PBEsol on HSE06 geometries gives a complex of the nitrogen self-interstitial and manganese substituting for gallium in wurtzite GaN [P63mc, No. 186] (charge -1, spin 2, about Cs symmetry, nucleus: Ga with 5 N at 1.93 to 2.03 Å, 3.16 Å from the atom with the most spin) a ⁶⁹Ga quadrupole coupling constant of 27.0 MHz and an atomic spin population (Voronoi partitioning) of 0.012 electrons.